{"formula": "Mg2CdSe3", "sg": "Cc, #9", "case": "(010) facet", "xc": "r²SCAN+rVV10", "IP [eV]": 6.45}